Calculated properties

| compound | method | remark | Δ_rH(298 K) [kJ/mol] |
|---|---|---|---|
| the gas-phase ligand exchange IrCl(CO)3 + SiH2I2 → IrI(CO)3 + SiH2ClI | CCSD(T)//ωB97X-D3(BJ) | not checked against measurements | -52.2 |